Calculated properties

Formula & Space group & Method & Remark & Formation energy referenced to the Fmmm phases of RhCuAl and RhNiAl [meV atom⁻¹] \\
\hline
Rh4CuNi3Al4 & Amm2 & SevenNet-l3i5 (machine-learned potential) & doubtful & 5.357 \\